Simulation summary

formula, space group, method, density [g/cm³], mean distance to the nearest neighbour [Å], lattice constant a [Å], lattice constant c [Å], mean distance from the Ni site to its 12 nearest neighbours [Å]
tetragonal Ni3Zn, P4/mmm, r2SCAN, 9.062, 2.464, 2.535, 6.888, 2.492